Simulation summary

## Ti2ZnIn (space group P4/mmm)
HSE06 results
density of states within about 0.2 eV of the Fermi energy: 0.647 states/eV per atom
average Fermi velocity: 4.076 10⁵ m/s
G_VRH: 57.37 GPa
VRH Young's modulus: 146.6 GPa
C11: 160.9 GPa
C12: 74.59 GPa